Computed values

Compound & Space group & System & Theory & Remark & Computed electronic band gap [eV] \\
\hline
InScY$_{2}$N$_{4}$ & Cmmm & at 4 GPa & vdW-DF & - & 0.94 \\
ordered MgSe$_{0.4}$Te$_{0.6}$ & I$\bar{4}$m2 & - & TM & - & 2.52 \\
Mg2Zn3S4Te & R3m & +1.5% biaxial strain in the (0001) plane & GW (G0W0@r2SCAN) & - & 1.79 \\
AlGa$_{4}$P$_{2}$As$_{3}$ & R3m & -3% biaxial strain in the (0001) plane & DFT-HSE06 & - & 1.60 \\
In$_{2}$Rh & Fm$\bar{3}$m & - & WC & - & 0.00 \\
Hg$_{2}$OS & Cm & - & r2SCAN0 & - & 0.77 \\
GaPd$_{2}$Ba & R$\bar{3}$m & - & optB88-vdW & - & 0.00 \\
Al$_{2}$Ru$_{3}$W & P4/mmm & +2% biaxial strain in the (100) plane, other dimensions held & HISS & - & 0.00 \\
CsKNa2Te2 & P4mm & +2.4% biaxial strain in the (110) plane, other dimensions held & PBEsol+SOC & - & 1.45 \\
SnMgCuAgTe$_{4}$ & I$\bar{4}$ & -1% uniaxial strain along [001] & DFT-PBEsol & doubtful: the gap is so narrow that the bands may be crossed or inverted & 0.02 \\
Pd$_{2}$Rb$_{4}$AsP$_{3}$ & Pm & - & DFT-HSE06 & - & 1.73 \\
AsO$_{2}$ & Im$\bar{3}$m & - & rVV10 & - & 0.00 \\
BiScO$_{3}$ & Cc & -3% biaxial strain in the (001) plane & PBE0 & - & 4.65 \\
V$_{2}$NbHfC$_{4}$ & Pmm2 & - & DFT-HSE06 & - & 0.00 \\
CsKH2I4 & I422 & on the lattice of CsRbH2I4 & SOGGA11-X & - & 5.90 \\
SbSeH & P-1 & - & DFT-HSE06 & - & 0.00 \\